{"formula": "FeCoPt4Ni4", "sg": "P4mm", "xc": "DFT (PBEsol)", "magnetic moment per atom [Bohr magnetons per atom]": 0.84}
{"formula": "LaCrS3", "sg": "Pnma", "case": "(001) slab, 13.0 Å thick", "xc": "r2SCAN+rVV10", "magnetic moment per atom [Bohr magnetons per atom]": 0.60}
{"formula": "TaFeB4", "sg": "P6/mmm", "case": "(11-20) slab, 6.2 Å thick", "xc": "DFT (r2SCAN)", "magnetic moment per atom [Bohr magnetons per atom]": 0.35}
{"formula": "Mn3RuIn4Sn4", "sg": "P4", "xc": "DFT (r2SCAN)", "magnetic moment per atom [Bohr magnetons per atom]": 0.75}
{"formula": "TiAu2Cu", "sg": "P4/mmm", "case": "(110) slab, 8.4 Å thick", "xc": "DFT (r2SCAN)", "magnetic moment per atom [Bohr magnetons per atom]": 0.27}
{"formula": "IrNi6Ag5", "sg": "Immm", "xc": "DFT (r2SCAN)", "magnetic moment per atom [Bohr magnetons per atom]": 0.36}
{"formula": "Fe4Co3", "sg": "R-3m", "xc": "HSEsol", "magnetic moment per atom [Bohr magnetons per atom]": 2.51}
{"formula": "BaFe2H6", "sg": "P6/mmm", "case": "(10-11) slab, 6.2 Å thick", "xc": "r2SCAN+rVV10", "magnetic moment per atom [Bohr magnetons per atom]": 0.56}
{"formula": "γ-manganese monoselenide", "xc": "DFT (r2SCAN)", "remark": "not the ground state", "magnetic moment per atom [Bohr magnetons per atom]": 2.50}
{"formula": "U2Ir2Sn", "sg": "P4/mbm", "xc": "rVV10", "magnetic moment per atom [Bohr magnetons per atom]": 0.54}
{"formula": "HfFePtAl", "sg": "F-43m", "case": "(110) surface, 8.7 Å film", "xc": "hybrid DFT (HSE06)", "magnetic moment per atom [Bohr magnetons per atom]": 0.51}
{"formula": "InNiO3", "sg": "R3c", "case": "(11-20) slab, 10.4 Å thick", "xc": "hybrid DFT (HSE06)", "magnetic moment per atom [Bohr magnetons per atom]": 0.20}
{"formula": "CaFePN", "sg": "P4/nmm", "case": "(100) slab, 3.6 Å thick", "xc": "r2SCAN+SOC", "magnetic moment per atom [Bohr magnetons per atom]": 0.49}
{"formula": "Mn3Ge", "sg": "P63/mmc", "case": "(0001) surface, 6.2 Å film", "xc": "DFT (PBEsol)", "remark": "doubtful", "magnetic moment per atom [Bohr magnetons per atom]": 0.72}
{"formula": "Cs2UI5Br", "sg": "I4mm", "xc": "hybrid DFT (HSE06)", "magnetic moment per atom [Bohr magnetons per atom]": 0.22}
{"formula": "PrTeCl", "sg": "P4/nmm", "case": "(100) slab, 4.4 Å thick", "xc": "PBEsol+U", "magnetic moment per atom [Bohr magnetons per atom]": 0.67}
{"formula": "MoFeRhNi", "sg": "I-4m2", "xc": "DFT (PBEsol)", "magnetic moment per atom [Bohr magnetons per atom]": 0.57}
{"formula": "CeAgAs2", "sg": "P4/nmm", "case": "(100) slab, 6.1 Å thick", "xc": "PBEsol+SOC", "magnetic moment per atom [Bohr magnetons per atom]": 0.11}
{"formula": "BaSrCrO4", "sg": "P21/m", "xc": "hybrid DFT (HSE06)", "magnetic moment per atom [Bohr magnetons per atom]": 0.29}
{"formula": "K2VCl3F", "sg": "Immm", "case": "(010) slab, 12.2 Å thick", "xc": "DFT (PBEsol)", "remark": "not the ground state", "magnetic moment per atom [Bohr magnetons per atom]": 0.43}
{"formula": "HfCrFeAl", "sg": "F-43m", "case": "(110) slab, 6.5 Å thick", "xc": "mBEEF", "remark": "doubtful", "magnetic moment per atom [Bohr magnetons per atom]": 1.12}
{"formula": "Ni3Sn-type UPt3", "case": "(0001) slab, 7.4 Å thick", "xc": "hybrid DFT (HSE06)", "magnetic moment per atom [Bohr magnetons per atom]": 0.42}
{"formula": "BaMnRuP2", "sg": "I-4m2", "case": "(100) slab, 7.8 Å thick", "xc": "DFT (PBEsol)", "magnetic moment per atom [Bohr magnetons per atom]": 0.49}
{"formula": "Y2Fe3Si", "sg": "P63/mmc", "case": "(10-10) slab, 13.2 Å thick", "xc": "HISS", "magnetic moment per atom [Bohr magnetons per atom]": 1.17}
{"formula": "FeRh2Pt", "sg": "I-4m2", "case": "(100) slab, 7.6 Å thick", "xc": "DFT (r2SCAN)", "magnetic moment per atom [Bohr magnetons per atom]": 1.23}
{"formula": "Sm2Fe2O3Se2", "sg": "I4/mmm", "case": "(100) surface, 3.9 Å film", "xc": "DFT (r2SCAN)", "magnetic moment per atom [Bohr magnetons per atom]": 2.06}
{"formula": "VPtS4", "sg": "C2/m", "case": "sheet, 1 layer", "xc": "DFT (LDA)", "magnetic moment per atom [Bohr magnetons per atom]": 0.13}
{"formula": "InCrO3", "sg": "Pnma", "case": "(100) surface, 10.7 Å film", "xc": "DFT (PBEsol)", "remark": "not the ground state", "magnetic moment per atom [Bohr magnetons per atom]": 0.60}
{"formula": "Co3Zn", "sg": "R-3m", "case": "(11-20) slab, 3.8 Å thick", "xc": "DFT (PBEsol)", "magnetic moment per atom [Bohr magnetons per atom]": 1.24}
{"formula": "CrCo4", "sg": "I4/m", "case": "(001) slab, 3.4 Å thick", "xc": "DFT (r2SCAN)", "remark": "doubtful: the cells may be in different spin or electronic states, so their differences needn't come from the stated change", "magnetic moment per atom [Bohr magnetons per atom]": 2.36}
{"formula": "Co2PtNi2", "sg": "I4/mmm", "case": "(110) surface, 5.5 Å film", "xc": "DFT (PBEsol)", "magnetic moment per atom [Bohr magnetons per atom]": 1.06}
{"formula": "Cs2MoOF5", "case": "film with its surfaces parallel to the (100) planes, film thickness ~10 Å, {110}-oriented with respect to the parent cubic axes, Cl in place of the outermost F", "xc": "hybrid DFT (HSE06)", "magnetic moment per atom [Bohr magnetons per atom]": 0.11}